SiH2I2 + (CH3)2NNH2 → SiH2INHN(CH3)2 + HI (gas-phase protonolysis) | transition-state theory with Eckart tunneling on ωB97M-V//ωB97X-D3(BJ) (remark: this method missed its lab check on rates) | log10(k_∞/k_coll) at 100 °C -7.1 | log10(k_∞/k_coll) at 200 °C -6.9 | log10(k_∞/k_coll) at 300 °C -6.7 | log10(k_∞/k_coll) at 400 °C -6.6